PBE+D3(BJ) predicts that Au1 Bi1 Te2 [P3m1] has an average DOS within approximately ±0.2 eV of the Fermi level of 0.292 states/eV per atom and an average Fermi velocity of 3.350 10⁵ m/s.